Computed values

cesium lithium sulfide CsLi3S2 [P-4m2] | DD-r2SCANH | calculated bandgap: 3.6 eV
RuCrP2 [Pmc21] | SevenNet-0 (machine-learned potential) | volume: 13 Å3/atom